Computed values

PBEsol gives CsIF [I4/mmm] a ΘD (elastic) of 125.8 K. r2SCAN predicts that monoclinic GaBP₂ [Cm, no. 8] has an E_f of -0.4 eV per atom. LDA predicts that Ba2SrSc4O9 [R-3m] has an E_f of -3.8 eV per atom. SevenNet-0 (machine-learned potential) predicts that monoclinic Ba₂Ag₅YSe₅S [Cm, no. 8] has an E_f of -1.0 eV per atom. HSE06 predicts that Ba4N2HCl [R-3m] has a computed band-gap energy of 2.0 eV. HSE06 predicts that orthorhombic Co₃Al₂Ge₂ [Immm, no. 71] (on the lattice of Co3Ga2Ge2) has a D(E) averaged from about 0.2 eV below to about 0.2 eV above EF of 0.274 states/eV per atom. PET-MAD-S 1.6 (machine-learned potential) gives tetragonal Ba₂CuN₂ [I4/mmm, no. 139] a cell volume per atom of 21 Å3/atom. LDA predicts that rhombohedral Cs₃Li₃P₂ [R3̄m, no. 166] has a me* of 0.22 m_0.